* scheelite-type zirconium germanate, V_{Ge}: r²SCAN with HSE06 band edges ε(1-/2-) − E_v 2.29 eV, E_c − ε(1-/2-) 3.48 eV, ε(2-/4-) − E_v 2.39 eV, E_c − ε(2-/4-) 3.39 eV
* rhombohedral Zn4Se3S in R3m, no. 160, F_{Se}, Wyckoff position 3a (0, 0, 0.81): HSE06 ε(1+/1-) − E_v 2.05 eV, E_c − ε(1+/1-) 0.42 eV
* B-Nb2O5 in C2/c, P on Nb's site: HSE06 ε(4+/2+) − E_v 1.34 eV, E_c − ε(4+/2+) 2.76 eV, ε(2+/0) − E_v 1.63 eV, E_c − ε(2+/0) 2.47 eV, ε(0/2-) − E_v 4.00 eV, E_c − ε(0/2-) 0.09 eV
* monoclinic Ca2Zr3O8 in C2/m, no. 12, V_{Zr}, Wyckoff position 2a (0, 0, 0): r²SCAN with HSE06 band edges ε(3-/4-) − E_v 2.38 eV, E_c − ε(3-/4-) 3.01 eV
* monoclinic zirconium oxide, (F_{O} + F_{O}) complex: HSE06 ε(2+/1+) − E_v 4.82 eV, E_c − ε(2+/1+) 0.39 eV, ε(1+/0) − E_v 5.02 eV, E_c − ε(1+/0) 0.19 eV
* BaMgTe2 in Pnma, Mg vacancy: r²SCAN+rVV10 with HSE06 band edges ε(1-/2-) − E_v 0.65 eV, E_c − ε(1-/2-) 1.30 eV
* trigonal Ag2GaAlO4 in P-3m1, no. 164, V_{Al}: HSE06 ε(2-/3-) − E_v 1.34 eV, E_c − ε(2-/3-) 1.08 eV
* Ti3O3N2 in Cm, F on O's site, site 2a at 0.91 0 0.56: r²SCAN with HSE06 band edges ε(1+/0) − E_v 2.96 eV, E_c − ε(1+/0) 0.01 eV